## Nb at the Σ13 (431)[-111] symmetric tilt grain boundary in bcc Mo, most favorable segregation site, 1 solute per 1.01 nm²
r²SCAN results
shortest Nb-Mo distance from the solute: 2.71 Å
Bader charge of the Nb solute: 0.78 e
Voronoi volume of the Nb solute: 18.2 Å³